Simulation summary

HSE06 ΔSCF on r2SCAN+rVV10 geometries gives a surface Zn atom (bonded to 3 O, and to Br of the adsorbate; level with the adsorbate-free surface's top heavy atom; Zn-O 1.94 to 2.08 Å, Zn-adsorbate Br 2.43 Å) beside reacted HBr (split into Br (on Zn) and H (on O)) on bare wurtzite ZnO(10-10) surface (surface coverage 0.75 nm⁻²) (remark: its lab check passed, but had no case like this; its calibration, in a metal, may not carry over; other products may be lower) a core-level Zn 2p3/2 binding energy (from the vacuum level of the adsorbate-free surface, calibrated to one measured line) of 1027.06 eV.
HSE06 on r2SCAN geometries predicts that an H atom (neighbours Zn at 1.78 Å (which has 3 O), In at 2.06 Å (6 O); nearest O at 2.56 and 2.60 Å) at an O vacancy with one H 2.7 Å away (charge -1; as H on metal; the missing O was bonded to 3 In and 1 Zn; the metals nearest to the vacant site are In at 1.5 Å, In at 2.1 Å, Zn at 2.2 Å, In at 2.4 Å and In at 3.7 Å) in amorphous indium zinc oxide with an atomic In:Zn ratio of 2:1 (remark: such values missed their lab check, which had only other elements; a learned potential made the glass; it may ionize in a larger cell; metals trap two of the electrons, and in HSE06 such forms are almost never as stable as charge +1) has a quadrupole coupling C_Q of ²H of 0.028 MHz and a field-gradient asymmetry η of 0.53.
r2SCAN with a full core hole gives an O atom (neighbours Ga at 1.91 Å (which has 4 O), Ga at 1.92 Å (4 O), Ga at 1.98 Å (4 O); 2.19 Å from the defect) at an O vacancy (charge +2; the missing O was bonded to 3 Ga; nearest metals Ga at 1.8 Å, Ga at 1.8 Å, Ga at 2.3 Å, Zn at 3.3 Å and Zn at 3.4 Å) in amorphous Ga-Zn oxide (Ga:Zn = 1:1) (1 eV broadening, energy scale calibrated to ZnO's measured peak) (remark: such values missed their lab check; a learned potential made the glass; includes a lasting rearrangement of the glass) an onset of the O K-edge absorption (where the cross-section reaches 0.25 Mb) of 532.86 eV, a centroid of the O K-edge absorption (over 528 to 548 eV) of 538.44 eV, a peak energy of the O K-edge absorption (1st of 2 peaks) of 534.3 eV and a peak energy of the O K-edge absorption (2nd of 2 peaks) of 536.6 eV.
RPBE predicts that Ag impurity at the bcc W Σ5 (310)[001] symmetric tilt GB (1.26 solute atoms/nm²) (remark: the same calculation in r2SCAN missed its lab check) has a segregation energy from its most stable site in bulk W (negative if bound) (most stable site) of -0.80 eV.
DD-RSH-CAM gives the point defect Pt(Al) in Al₃GaP₄ in P-43m (alloy with ordered site occupancies) a distance from the Pt atom to its nearest neighbour, P (charge -1) of 2.35 Å, a displacement of the Pt atom from the lattice site (charge -1) of 0.15 Å, a distance from the Pt atom to its nearest neighbour, P (charge -2) of 2.35 Å and a displacement of the Pt atom from the lattice site (charge -2) of 0.01 Å.
DFT-HSE06 predicts that the N(O)-Sc(Hf) associate in HfO₄Zr in Pc (polar orthorhombic phase, Hf and Zr in alternate (001) planes, charge +3, spin 1/2, on the O site with 2 Hf and 1 Zr at a mean 2.11 Å, about C1 symmetry, nucleus: O with 2 Hf at 2.12 to 2.21 Å and 2 Zr at 2.14 to 2.30 Å, 2.53 Å from the atom with the most spin) has an isotropic ¹⁷O hyperfine coupling a of -5.53 MHz, an axial ¹⁷O hyperfine coupling b (A∥ = a + 2b) of -3.25 MHz, a quadrupole coupling eQVzz/h of ¹⁷O of -1.33 MHz, a field-gradient asymmetry η of 0.18, a net spin on the atom (in its Voronoi cell) of 0.018 electrons and a net s spin on the atom (in its PAW sphere) of 0.001 electrons.
rev-vdW-DF2//r2SCAN+rVV10 predicts that a neutral B atom on Ga's site in clean (2×2)-reconstructed GaAs(111)A surface (cell cross-section 1.66 nm² parallel to the surface) (remark: r2SCAN+rVV10 missed its lab check) has a segregation energy from the fifth atomic layer to the top atomic layer (negative if favourable) of 0.05 eV and a segregation energy from the fifth atomic layer to the third atomic layer (negative if favourable) of -0.14 eV.
LAK on r2SCAN geometries predicts that an O atom (bonded to 1 In and 2 Ga; 2.53 Å from the defect) at an O vacancy (charge +2; the missing O was bonded to 2 In and 1 Ga; nearest metals In at 1.7 Å, Ga at 2.1 Å, In at 2.5 Å, Ga at 2.8 Å and Zn at 3.0 Å) in amorphous In-Ga-Zn oxide (In:Ga:Zn = 2:3:1) (remark: such values missed their lab check; a learned potential made the glass; includes a lasting rearrangement of the glass) has a quadrupole coupling C_Q of ¹⁷O of 6.32 MHz.
DFT-HSE06 predicts that an O atom (bonded to 2 Si at 1.59 to 1.67 Å with an angle of 139°; 3.5 Å from the defect's centre; 0.8 Å into the amorphous SiO2 from the Si/SiO2 interface at the channel's lower face) at a Si dangling bond (backed by three Si) (charge -1; 0.4 Å into the Si from the Si/SiO2 interface at the channel's lower face) in a stack of ZrO₂/SiO₂/Si(001) (remark: one small model of the interface) has an intrinsic-atomic-orbital (IAO) charge of O (ground state) of -0.91 e.
DFT-HSE06 predicts that an O vacancy with added N near the interface of Al2O3 on GaN(0001) (0.8 Å into the amorphous Al2O3 from interface 1, the Ga face, (0001), of GaN against Al2O3) (remark: one site in one model; this method missed its lab check) has an isotropic N-14 hyperfine coupling of the atom with the most spin (charge state 0) of 29.1 MHz.
r2SCAN+rVV10 predicts that HfO₂ (polar orthorhombic, No. 29) doped with Al and Mo on 6.25% and 3.12% of the cation sites respectively (fully relaxed, single Hf₂₉Al₂MoO₆₄ SQS) has an effective coordination number of O of 3.3 and a mean bond length of O of 2.102 Å.
r2SCAN on r2SCAN+rVV10 geometries predicts that a C atom (in CH3O; bonded to 3 H and O) of reacted MeOH (split into CH3O (on Ta) and H (on Ta)) on bare θ-TaN(0001), ending in Ta (surface coverage 1.12 nm⁻²) (remark: the surface is metastable, as it has a lower form; other products may be lower) has a Bader charge of C (ground state) of 0.40 e, a Bader charge of C (with the core hole, counting its charge) of -0.66 e and an adsorbate's gain of Bader electrons with the core hole (which overstates the charge transfer) of 0.43.